Simulation summary

Compound; Functional; Remark; Result
isolated V adatom on Ta(110); GGA-PBEsol; the same calculation in r2SCAN+rVV10 missed its lab check on barriers; Ed (hopping, easiest direction) 0.377 eV
a single Na adatom on Ge(100)-(2×1), with one H on each dimer atom; r²SCAN+rVV10; "this method missed its lab check on barriers; it lies within the top layers, so is no ordinary adatom; may depend on the cell and k-mesh"; "Ed (hopping, easiest direction) 0.033 eV; hopping diffusion barrier along the second easiest direction 0.350 eV"
isolated Al adatom on Os(0001); r²SCAN+rVV10; this method missed its lab check on barriers; Ed (hopping, easiest direction) 0.278 eV
single Ir adatom on 3% biaxially tensile-strained Ag(111); r²SCAN+rVV10; "not checked against measurements; functionals disagree on its spin"; Ed (hopping, easiest direction) 0.030 eV
a single Mn adatom on Rh(111) under 3% of biaxial tension; GGA-PBEsol; not checked against measurements; Ed (hopping, easiest direction) 0.166 eV
single Ti atom adsorbed on Si(111) with a monolayer of F (one atop each top-layer Si atom); rev-vdW-DF2; "the same calculation in r2SCAN+rVV10 missed its lab check on barriers; the adatom is metastable, as it's lower once it enters or rearranges the surface; it may sink or react before it hops; an idealized termination"; Ed (hopping, easiest direction) 0.359 eV
isolated Rh adatom on Mo(211); GGA-PBEsol; the same calculation in r2SCAN+rVV10 missed its lab check on barriers; "Ed (hopping, easiest direction) 0.447 eV; hopping diffusion barrier along the second easiest direction 1.661 eV; E_exch, barrier for swapping with a top-layer atom 1.471 eV"
isolated Mn adatom on V(110); RPBE; "the same calculation in r2SCAN+rVV10 missed its lab check on barriers; the program warned about an electronic state; functionals disagree on its spin; the slab's magnetism may be an artefact"; Ed (hopping, easiest direction) 0.199 eV
a single Co adatom on Co(0001) with Sb in a quarter of its top layer; RPBE; "not checked against measurements; the adatom is metastable, as it's lower once it enters or rearranges the surface; the added element's arrangement is assumed"; "Ed (hopping, easiest direction) 0.454 eV; E_exch, barrier for swapping with a top-layer atom 0.639 eV"
single Ti adatom on 3% biaxially tensile-strained Cu(110); r²SCAN+rVV10; "not checked against measurements; the adatom is metastable, as it's lower once it enters or rearranges the surface"; "Ed (hopping, easiest direction) 0.189 eV; hopping diffusion barrier along the second easiest direction 1.424 eV"
isolated Nb adatom on Re(0001); RPBE; the same calculation in r2SCAN+rVV10 missed its lab check on barriers; Ed (hopping, easiest direction) 0.206 eV
Al adatom on monolayer WSe₂, biaxial tensile strain ε = 1.5%, single-adatom limit; HSE06//r²SCAN+rVV10; "the same calculation in r2SCAN+rVV10 missed its lab check on barriers; the program warned about an electronic state; may depend on the cell and k-mesh"; Ed (hopping, easiest direction) 0.227 eV